Calculated properties

Crystal  Case  Functional  Remark  Result
gas-phase reaction e + GaH2F → GaHF + H⁺ + 2e  -  CCSD(T)//ωB97X-D3(BJ)  not checked against measurements  thermochemical threshold at 0 K 16.98 eV
In-Zn-O in the amorphous phase (In:Zn at. ratio 2:1)  O atom (bonded to 5 In; 3.69 Å from the defect) at interstitial H (charge -1; as a hydroxyl; nearest metals Zn at 2.5 Å, Zn at 2.6 Å, In at 2.6 Å, In at 2.6 Å and In at 2.8 Å)  HSE06 on r2SCAN geometries  such values missed their lab check; a learned potential made the glass; it may ionize in a larger cell; metals trap two of the electrons, and in HSE06 such forms are almost never as stable as charge +1; includes a lasting rearrangement of the glass  nuclear quadrupole coupling constant C_Q of ¹⁷O 3.28 MHz